Calculated properties

When Cu6SnWSe4S4 in Imm2, #44 (+0.8% biaxial strain in the (010) plane) is calculated with r2SCAN+SOC, the E_strained − E_unstrained is 0.829 meV/atom and the avg. in-plane stress (+ = tension) is 0.784 GPa.